With r²SCAN, we obtain for F in an interstitial position in Nb5Ge (Cmmm, no. 65) a F-induced change in net cell magnetic moment (one atom added) of 0.00 μ_B.

Calculations on interstitial F in ScWN3 (R3c) with r²SCAN yield a F-induced change in net cell magnetic moment (one atom added) of 0.00 μ_B.

With r²SCAN, we obtain for F in an interstitial position in Hf5ZrN5 (C2/m, no. 12) a F-induced change in net cell magnetic moment (one atom added) of 0.00 μ_B.

With r²SCAN, we obtain for F in an interstitial position in RuO3 (ruthenium(VI) oxide) (P6322, no. 182) a F-induced change in net cell magnetic moment (one atom added) of 0.00 μ_B.